Mn2BiI (P3m1) by GGA-PBE -> net magnetic moment μ 0.00 μB per atom